First-principles data

compound & space group & theory & result \\
\hline
RbAg3Te2 & C2/m, monoclinic & r²SCAN+rVV10 & Wulff shape elongation 1.23; flatness of the equilibrium crystal habit 1.19; fractional area of the dominant set of symmetry-equivalent faces on the Wulff polyhedron 19 %; area-weighted mean surface energy from the Wulff construction 0.41 J/m2; formation energy of a 5 nm nanoparticle -0.359 eV/atom; Wadell sphericity of the Wulff polyhedron 0.932 \\
Zr6N5 & C2/m & r²SCAN & Wulff shape elongation 1; flatness of the equilibrium crystal habit 1.006; fractional area of the dominant set of symmetry-equivalent faces on the Wulff polyhedron 33 %; area-weighted mean surface energy from the Wulff construction 1.65 J/m2; formation energy of a 5 nm nanoparticle -1.592 eV/atom; Wadell sphericity of the Wulff polyhedron 0.82 \\
Lu4Al2O9 & P21/c & r²SCAN+U, at the ground state's structure & estimated depth of the Ce³⁺ 5d level below the conduction band edge 0.12 eV \\
Ba3AlP3 & Cmce & r²SCAN & net magnetic moment μ 0.00 Bohr magnetons per atom \\
Nd5Ge3C & C2/m & r²SCAN & average volume per atom 25.9 Å³/atom \\
Mg3Si4O10F2 & P-1 & r²SCAN & formation enthalpy -3.19 eV/atom \\
Y3S4 & P63/m & r²SCAN & elastic shear modulus 25 GPa; Young's modulus E 65 GPa \\
NaBi2FeO6 & R3, rhombohedral & r²SCAN+U & net magnetic moment μ 0.00 Bohr magnetons per atom \\